DFT (r2SCAN) gives CoHf$_6$N$_4$ [#63] a spectral width of the hyperbolic region of 0.00 eV, a CIELAB chroma of 6, a lightness index L* of 78, an a* (+ red, − green) of 1, a CIE 1976 colour parameter b* of 5.7 and a minimum plasma energy over polarizations of 2.30 eV.
DFT (r2SCAN) predicts that Sc2BiSe [R-3m] has a spectral width of the hyperbolic region of 0.09 eV, a CIELAB chroma of 3, a lightness index L* of 69, an a* (+ red, − green) of -1, a CIE 1976 colour parameter b* of -3 and a minimum plasma energy over polarizations of 2.89 eV.